DFT (PBE) predicts that CuCo2AlO4 in C2/m has an electronic density of states near the Fermi level (within about 0.2 eV) of 0.334 states/eV per atom.